DFT results

With HISS, we obtain for NbP2 [C2/m] (biaxial ε∥ = -1%, (010) plane) a calculated band-gap energy of 0.0 eV.